Within DFT (r2SCAN), Hf5Si3 on Ge(111) is found to have an interfacial energy σ of 0.53 J/m².